First-principles data

| Formula | Symmetry | System | Method | Remark | Result |
|---|---|---|---|---|---|
| Sn₄GeSi₇ | #8 | V_Si[0] (site 2 of 7), 36-atom supercell | DFT (PBEsol) | doubtful: it relaxed to a cell whose proportions differ from the given one's by over 8% | D(E) averaged from about 0.4 eV below to about 0.4 eV above E_F 0.189 states/eV per atom |
| BaIrP(110) | #64 | 9.1 Å thick film | r²SCAN+rVV10 | doubtful | D(E) averaged from about 0.2 eV below to about 0.2 eV above E_F 0.372 states/eV per atom |
| Na₃Ba₃As₂Bi | #189 | - | DFT (PBEsol) | - | directionally averaged hole effective mass (harmonic mean) 0.229 m_e; shear modulus (VRH average) 21.70 GPa; isotropic Young's modulus in the Voigt–Reuss–Hill (VRH) scheme 52.71 GPa; C11 53.23 GPa; C12 14.91 GPa |
| α-WP₂ | - | - | HISS | - | D(E) averaged from about 0.4 eV below to about 0.4 eV above E_F 0.218 states/eV per atom |
| ordered In₀.₆Al₀.₄As₀.₂Sb₀.₈ | #5 | V_Al[0], 30-atom supercell, elemental reference states | DFT (r2SCAN) | - | ΔE_f 3.1 eV |
| La₄SbP₂Se | #10 | C_P (site 1 of 2), 1/8 substitution | r²SCAN+D4 | - | D(E) averaged from about 0.4 eV below to about 0.4 eV above E_F 0.273 states/eV per atom |
| ZrTi3Te8 | - | I substituting for Te (next to 3 Ti) in a sheet, 1 in 24 | DFT (r2SCAN) | doubtful | total spin moment m_s of the cell 0.500 Bohr magnetons; largest atomic spin magnetic moment 0.087 Bohr magnetons |
| TaW₂S₆ | #8 | V_S[0] (site 2 of 6), 27-atom supercell | HSE06+D3(BJ) | - | D(E) averaged from about 0.4 eV below to about 0.4 eV above E_F 0.205 states/eV per atom |
| ordered In₀.₂₅Al₀.₇₅P₀.₇₅As₀.₂₅ | #25 | C_P (site 3 of 3), 1/12 substitution | WC | doubtful: it includes the strain energy of another functional's geometry | ΔE_sub 2.5 eV |
| Au₅Ga₂Ge₂ | #12 | - | DFT (r2SCAN) | - | lattice constant a 12.93 angstrom; b-axis lattice constant 3.788 angstrom; lattice parameter c 8.684 angstrom |
| Hf₂Ta₄C₅ | #12 | B_C (next to 6 Hf), 1/15 substitution | DFT (r2SCAN) | - | D(E) averaged from about 0.4 eV below to about 0.4 eV above E_F 0.324 states/eV per atom |
| V₅MnSi₂ | #115 | - | DFT (r2SCAN) | doubtful: the average over energy may be far from the value at the Fermi level itself, and can even change the other way | D(E) averaged from about 0.4 eV below to about 0.4 eV above E_F 0.779 states/eV per atom |
| Sr2In3 | C2/m | Hg substituting for In (9-fold site), 1 in 18 | DFT (r2SCAN) | - | ΔE_sub 0.0 eV |
| YHBrI | - | V_Br[0] in a sheet, 36-atom supercell | DFT-LDA | doubtful | electron affinity χ 3.7 eV |
| CrNi4 | I4/m | (001) surface, 5.2 Å film | DFT-LDA | - | total magnetic moment per atom 0.3 Bohr magnetons per atom |
| In7GeN6As2 | P1 | middle pair | hybrid DFT (HSE06) | doubtful | D(E) averaged from about 0.4 eV below to about 0.4 eV above E_F 0.123 states/eV per atom |
| TaRu₂Ge | - | (100) surface slab, approximately 8 Å thick, indexed in the unit cell of the ordered structure | DFT (r2SCAN) | - | electron work function 4.5 eV |
| MoRu2Co | P-6m2 | - | hybrid DFT (HSE06) | doubtful: the run may have ended in a false, metastable or unconverged electronic or spin state | largest atomic spin magnetic moment 2.238 Bohr magnetons |
| CuF₃ | #12 | isolated sheet, 1 layer thick | DFT-LDA | doubtful | electron work function 9.1 eV |
| Ag₂CuSnSe₄ | #121 | Se_Sn[0], 32-atom supercell | DFT (r2SCAN) | - | D(E) averaged from about 0.4 eV below to about 0.4 eV above E_F 0.499 states/eV per atom |
| Zn3Ga2Se6 | R3 | neutral Ga vacancy (site 2 of 2), 44-atom cell | DFT (r2SCAN) | - | average outward displacement of the defect's nearest neighbors -0.134 angstrom; max. displacement of host atoms 0.172 angstrom |
| MnGa₁₂(001) | #204 | 3.7 Å thick film | MACE-MPA-0 (machine-learned potential) | - | surface energy per unit area 0.6 J/m² |
| LiMnSb | #129 | - | DFT (r2SCAN) | - | theoretical largest E_g near the Fermi energy 0.826 eV; theoretical occupied-unoccupied gap 0.826 eV |
| V₃Mn₄Si | #166 | Sn_Si, 1/4 substitution | DFT (r2SCAN) | doubtful | lattice constant a 4.056 angstrom; lattice parameter c 20.04 angstrom; avg. dopant–NN distance (14 neighbors) 2.703 angstrom; relative change in volume per atom 2.852 % |